{"formula": "tetragonal Hf3Zn2", "sg": "P4/mmm, #123", "case": "(101) surface, 9.5 Å film", "xc": "WC", "remark": "doubtful: it includes the strain energy of another functional's geometry", "surface energy γ [J/m2]": 2.30}
{"formula": "monoclinic Au9Sn", "sg": "C2/m, #12", "case": "(010) surface, 8.3 Å film", "xc": "r2SCAN", "surface energy γ [J/m2]": 0.92}
{"formula": "SrCa2N2", "sg": "P-3m1", "case": "(11-20) surface, 11.8 Å film", "xc": "LDA", "remark": "doubtful: it includes the strain energy of another functional's geometry", "surface energy γ [J/m2]": 1.11}
{"formula": "orthorhombic V11Ru", "sg": "Immm, #71", "case": "(001) surface, 12.5 Å film", "xc": "PBEsol", "surface energy γ [J/m2]": 2.92}
{"formula": "NbWPd2Si2", "sg": "P21/m", "case": "(010) surface, 3.7 Å film", "xc": "r2SCAN+SOC", "remark": "doubtful: it includes the strain energy of another functional's geometry", "surface energy γ [J/m2]": 2.10}
{"formula": "In5AsSb4", "sg": "Imm2", "case": "(100) surface, 9.1 Å film", "xc": "PBEsol", "surface energy γ [J/m2]": 0.44}
{"formula": "tetragonal Nb5S2", "sg": "I4/mmm, #139", "case": "(110) surface, 11.8 Å film", "xc": "BLYP", "remark": "doubtful: it includes the strain energy of another functional's geometry", "surface energy γ [J/m2]": 1.05}
{"formula": "Y2NiN2", "sg": "I4/mmm", "case": "(110) surface, 9.7 Å film", "xc": "HSE06", "remark": "doubtful: it includes the strain energy of another functional's geometry", "surface energy γ [J/m2]": 1.14}
{"formula": "tetragonal Cu2MnSiS4", "sg": "I-42m, #121", "case": "(100) surface, 10.6 Å film", "xc": "HSE06", "remark": "doubtful: it includes the strain energy of another functional's geometry", "surface energy γ [J/m2]": 1.06}
{"formula": "ilmenite CoTiO3", "case": "(0001) surface, 18.4 Å film", "xc": "r2SCAN", "remark": "doubtful: it includes the strain energy of another functional's geometry", "surface energy γ [J/m2]": 1.24}
{"formula": "orthorhombic Ti3SiC", "sg": "Pnma, #62", "case": "(001) surface, 5.9 Å film", "xc": "r2SCAN+D3(BJ)-ATM", "surface energy γ [J/m2]": 2.73}
{"formula": "Cu11Al", "sg": "P-62m", "case": "(10-10) surface, 3.8 Å film", "xc": "r2SCAN", "surface energy γ [J/m2]": 1.82}